{"compound": "tetragonal CaAl2Te4", "space_group": "P4/nbm", "system": "(100) surface plane, d_slab = 4.0 Å", "method": "r²SCAN", "surface energy per unit area [J/m2]": 0.20}
{"compound": "YHOSe", "space_group": "P21/m", "system": "(010) surface, 17.8 Å film", "method": "HSE", "theoretical Eg (direct) [eV]": 3.356}